Within GGA-PBE, KNbO3 [#99] (under biaxial strain of -2.4% in the (001) plane, other dimensions fixed) is found to have an energy relative to the unstrained cell of 21.88 meV/atom and a mean in-plane stress, positive in tension of -11.04 GPa.
Within r²SCAN, Na2CoRuO4 [#12] (under biaxial strain of +2.4% in the (100) plane) is found to have a largest spin moment on one atom of 2.664 μB.